At the evGW0@PBEsol level, monoclinic Al4Se3S3 (Cm, no. 8) shows a calculated smallest valence-to-conduction band gap at the same k-point of 2.663 eV.

At the DFT (PBEsol) level, foordite (Nb2SnO6) (-3.6% uniaxial strain along [100], other dimensions held) shows a calculated smallest valence-to-conduction band gap at the same k-point of 1.650 eV.